Computed values

- Ag2Cu4Ni (I4mm, #107), (001) plane strained biaxially by -3%: optB88-vdW DOS near EF (about ±0.2 eV) 0.373 states/eV per atom